Simulation summary

a free-standing (110) film of 8 cation layers cut from monoclinic (P21/c) HfO2, with 2 H2O taken up on each face per 38 Å² cell | PBEsol on r2SCAN+rVV10 geometries (remark: not checked against measurements) | energy with respect to the bulk monoclinic (P21/c) phase and isolated H2O at 0 K 36.7 meV per cation
polar o-phase (Pca21) ZrO2 (010) film with 4 layers of metal ions and vacuum on both sides, polar axis along c, 2 H2O adsorbed on each surface per 27 Å² cell | PBEsol on r2SCAN+rVV10 geometries (remark: not checked against measurements; it may have no barrier to the lower form; only metastable) | energy with respect to the bulk monoclinic (P21/c) phase and isolated H2O at 0 K -21.6 meV per cation
substrate-free Hf0.5Zr0.5O2 film 6 cation layers thick, cut parallel to the (100) plane of the antipolar Pbca crystal, cations ordered in alternating Hf and Zr planes, 2 H2O added to each face of the 27 Å² surface cell, Miller indices for a 10.0 × 5.2 × 5.1 Å cell | one-shot HSE06 on r2SCAN+rVV10 orbitals and geometries (remark: not checked against measurements) | energy with respect to the bulk monoclinic (P21/c) phase and isolated H2O at 0 K 45.5 meV per cation | bulk energy of the parent phase with respect to monoclinic P21/c bulk 54.8 meV per cation